Calculated properties

HfZr2Pd in P4/mmm, tetragonal / SevenNet-0 (machine-learned potential) / elastic constant C44 21.77 GPa / Poisson's ratio (Hill average) 0.425 / longitudinal speed of sound in a polycrystal 4.085 km/s / transverse speed of sound in a polycrystal 1.473 km/s / elastic Debye temperature 180.7 K
BaCdIn3 in I4mm / DFT-PBEsol / resistivity times mean free path, ρλ (in the basal plane) 15.24 10⁻¹⁶ Ω m² / Poisson's ratio (Hill average) 0.305 / longitudinal speed of sound in a polycrystal 3.102 km/s / transverse speed of sound in a polycrystal 1.644 km/s / elastic Debye temperature 179.3 K